Simulation summary

crystal & system & method & remark & result \\
\hline
pair of neutral Fe and Rb atoms in vacuum & lowest electronic state found, classical scattering by the repulsive part of the potential, Fe striking Rb at rest, by laboratory energy & scalar-relativistic r2SCAN & not checked against measurements & S$_n$ at 165 eV 299 eV Å²; S$_n$ at 496 eV 563 eV Å²; S$_n$ at 1653 eV 1040 eV Å²; S$_n$ at 4960 eV 1570 eV Å² \\
an isolated pair of neutral Mg and Rh atoms & lowest electronic state found, classical scattering by the repulsive part of the potential, Rh striking Mg at rest, by laboratory energy & scalar-relativistic r2SCAN & not checked against measurements & S$_n$ at 523 eV 566 eV Å²; S$_n$ at 1570 eV 1020 eV Å²; S$_n$ at 5234 eV 1680 eV Å²; S$_n$ at 15702 eV 2400 eV Å² \\